DFT results

Task: estimate the LAK on r2SCAN geometries result for a Ga atom (bonded to 4 O; to 5 O without the defect; 2.42 Å from the defect) at an O vacancy (charge 0; the missing O was bonded to 2 In and 1 Ga; nearest metals In at 1.7 Å, In at 1.8 Å, Ga at 2.4 Å, Ga at 3.5 Å and In at 3.7 Å) in melt-quenched amorphous InGaZnO4 (quench rate 270 K/ps) (remark: such values missed their lab check; a learned potential made the glass; includes a lasting rearrangement of the glass).
Answer: ⁷¹Ga C_Q 46.6 MHz